crystal & system & theory & remark & thermochemical threshold at 0 K [eV] \\
\hline
gas-phase dissociative ionization e⁻ + InH3(NCMe) → InH2(NCMe) + H⁺ + 2 e⁻ & NCMe: acetonitrile & B2GP-PLYP-D3(BJ)//ωB97X-D3(BJ) & not checked against measurements & 16.64 \\
gas-phase dissociative electron attachment e⁻ + MoCp2 → MoCp⁻ + Cp & - & B2GP-PLYP-D3(BJ)//ωB97X-D3(BJ) & not checked against measurements & 4.75 \\
reaction CF3SH(g) + e⁻ → CF2SH⁺(g) + F⁻(g) + e⁻ & parent molecule: trifluoromethanethiol & B2GP-PLYP-D3(BJ)//ωB97X-D3(BJ) & not checked against measurements & 9.30 \\
gas-phase ion-pair formation e⁻ + Mo(CO)3(PMe3) → Mo(CO)2(PMe3)⁻ + CO⁺ + e⁻ & - & r2SCAN-D4//ωB97X-D3(BJ) & not checked against measurements & 15.02 \\
the gas-phase ion-pair formation e⁻ + Ni(C2H4)(CO)3 → Ni(C2H4)(CO)2⁻ + CO⁺ + e⁻ & - & PBE0-D3(BJ)//ωB97X-D3(BJ) & not checked against measurements & 14.26 \\
gas-phase dissociative ionization e⁻ + Mo(NtBu)2(OH)2 → Mo(NtBu)(OH)2⁺ + NtBu + 2 e⁻ & - & B2GP-PLYP-D3(BJ)//ωB97X-D3(BJ) & not checked against measurements & 11.70 \\
the gas-phase dissociative ionization e⁻ + Ti(SiH3)Cl3 → Ti(SiH3)Cl2 + Cl⁺ + 2 e⁻ & - & CCSD(T)//ωB97X-D3(BJ) & not checked against measurements; some of this molecule's thresholds have a large triples correction & 17.35 \\
the gas-phase ion-pair formation e⁻ + RuCp(CO) → Ru(CO)⁺ + Cp⁻ + e⁻ & - & CCSD(T)//ωB97X-D3(BJ) & not checked against measurements; some of this molecule's thresholds have a large triples correction & 9.55 \\